{"formula": "monoclinic Hf3Se4Te2", "sg": "#12", "case": "neutral missing Hf atom (V_Hf) (next to 6 Se), 27-atom cell", "xc": "rVV10", "density of states within about 0.4 eV of the Fermi level [states/eV per atom]": 0.472}
{"formula": "tetragonal PtRhIr2", "sg": "#123", "case": "neutral Pt antisite on the Rh site (Pt_Rh), 32-atom cell", "xc": "BEEF-vdW", "density of states within about 0.4 eV of the Fermi level [states/eV per atom]": 1.343}
{"formula": "GaBPSb", "sg": "Cm", "case": "Si substituting for P (next to 1 B), 1 in 6", "xc": "DFT-LDA", "density of states within about 0.4 eV of the Fermi level [states/eV per atom]": 0.120}
{"formula": "α-AuTi", "xc": "DFT (PBEsol)", "density of states within about 0.4 eV of the Fermi level [states/eV per atom]": 0.584}
{"formula": "monoclinic SnZn6Ag6", "sg": "#12", "xc": "DFT-LDA", "density of states within about 0.4 eV of the Fermi level [states/eV per atom]": 0.266}
{"formula": "trigonal HfY2N3", "sg": "#164", "xc": "r2SCAN+SOC", "density of states within about 0.4 eV of the Fermi level [states/eV per atom]": 0.181}
{"formula": "monoclinic Zn5Ag2Au5", "sg": "#12", "xc": "DFT (r2SCAN)", "density of states within about 0.4 eV of the Fermi level [states/eV per atom]": 0.274}
{"formula": "hexagonal CaSr3Ba3", "sg": "#176", "xc": "rev-vdW-DF2", "density of states within about 0.4 eV of the Fermi level [states/eV per atom]": 1.580}
{"formula": "monoclinic Bi3TeSe3", "sg": "#11", "case": "substitutional Sb on the Bi site (Sb_Bi) (next to 4 Se and 2 Te), 1 in 12", "xc": "DFT-LDA", "density of states within about 0.4 eV of the Fermi level [states/eV per atom]": 0.308}
{"formula": "CaMgPd2Si2", "sg": "P-3m1", "case": "Au substituting for Pd, 1 in 18", "xc": "DFT (r2SCAN)", "density of states within about 0.4 eV of the Fermi level [states/eV per atom]": 0.389}
{"formula": "monoclinic NiIr2La2", "sg": "#12", "case": "neutral interstitial H (H_i), 30-atom cell", "xc": "r2SCAN+SOC", "density of states within about 0.4 eV of the Fermi level [states/eV per atom]": 0.597}
{"formula": "TiTaW14", "sg": "Cmmm", "case": "neutral He interstitial, 32-atom cell", "xc": "v2-sregTM", "density of states within about 0.4 eV of the Fermi level [states/eV per atom]": 0.395}
{"formula": "cubic ordered Hf0.25Zr0.75P", "sg": "#221", "case": "substitutional Sb on the P site (Sb_P) (next to 2 Hf and 4 Zr), 1 in 16", "xc": "mBEEF", "density of states within about 0.4 eV of the Fermi level [states/eV per atom]": 0.443}
{"formula": "Sr2Mg3GaSn4", "sg": "P-4m2", "case": "neutral Sn vacancy (site 3 of 3), 30-atom cell", "xc": "DFT (PBEsol)", "density of states within about 0.4 eV of the Fermi level [states/eV per atom]": 0.382}
{"formula": "tetragonal V4N3", "sg": "#139", "case": "substitutional Fe on the vanadium site (Fe_V) (5-fold site), 1 in 20", "xc": "BEEF-vdW", "density of states within about 0.4 eV of the Fermi level [states/eV per atom]": 0.665, "spin polarisation near the Fermi level [%]": 0.06, "net spin moment of the cell [μB]": 3.319, "largest spin moment on one atom [μB]": 2.761}
{"formula": "rhombohedral Y8CP3S4", "sg": "#166", "case": "substitutional Lu on the Y site (Lu_Y) (next to 1 C, 2 P and 3 S), 1 in 16", "xc": "DFT (r2SCAN)", "density of states within about 0.4 eV of the Fermi level [states/eV per atom]": 0.261}
{"formula": "Hf2CrIn", "sg": "P4/mmm", "xc": "HSEsol", "density of states within about 0.4 eV of the Fermi level [states/eV per atom]": 0.433}
{"formula": "trigonal Cu2AgSrSb2", "sg": "#164", "case": "substitutional La on the Sr site (La_Sr), 1 in 4", "xc": "hybrid DFT (HSE06)", "density of states within about 0.4 eV of the Fermi level [states/eV per atom]": 0.340}
{"formula": "cubic Al4Co8Sc3Zr", "sg": "#221", "xc": "hybrid DFT (HSE06)", "density of states within about 0.4 eV of the Fermi level [states/eV per atom]": 0.413, "largest spin moment on one atom [μB]": 1.674}
{"formula": "cubic PtTi3", "sg": "#223", "xc": "BEEF-vdW", "density of states within about 0.4 eV of the Fermi level [states/eV per atom]": 1.285}
{"formula": "tetragonal Al6PtBa", "sg": "#123", "case": "neutral missing Pt atom (V_Pt), 32-atom cell", "xc": "SCAN", "density of states within about 0.4 eV of the Fermi level [states/eV per atom]": 0.299}
{"formula": "tetragonal In3NSb2", "sg": "#119", "case": "substitutional Cd on the In site (Cd_In) (next to 4 Sb), 1 in 15", "xc": "r2SCAN+SOC", "density of states within about 0.4 eV of the Fermi level [states/eV per atom]": 0.246}
{"formula": "hexagonal AuZr4N3", "sg": "#194", "case": "neutral missing Au atom (V_Au), 48-atom cell", "xc": "hybrid DFT (HSE06)", "density of states within about 0.4 eV of the Fermi level [states/eV per atom]": 0.327}
{"formula": "rhombohedral Sc8As3SeS4", "sg": "#166", "case": "substitutional I on the S site (I_S) (site 1 of 2), 1 in 8", "xc": "HISS", "density of states within about 0.4 eV of the Fermi level [states/eV per atom]": 0.353}